Formula	Space group	Case	Theory	Remark	Isotropic hyperfine parameter a for ²⁷Al [MHz]	Axial part b of the aluminum-27 hyperfine interaction (A∥ = A$_{iso}$ + 2b) [MHz]
2H-AlN	-	O$_\text{N}$-Y$_\text{Al}$ pair, charge 0, spin 1/2, about C1 symmetry, nucleus: Al with 4 N at 1.85 to 1.90 Å, 5.37 Å from the atom with the most spin	r²SCAN on HSE06 geometries	this charge is never the stable one; the isotropic part lacks core polarization	15.3	0.75
alpha-Al2O3	R-3c	Cr on Al's site, charge +1, spin 1, about C1 symmetry, nucleus: Al with 6 O at 1.83 to 2.01 Å, 2.83 Å from the atom with the most spin, mean of 2 alike	HSE	the isotropic part lacks core polarization	4.54	0.99